formula & symmetry & functional & calculated widest gap in the density of states around E$_F$ [eV] & calculated HOMO-LUMO energy gap ΔE$_{HL}$ [eV] \\
\hline
monoclinic Al$_3$As$_2$Sb & Pm & DD-RSH-CAM & 1.615 & 1.615 \\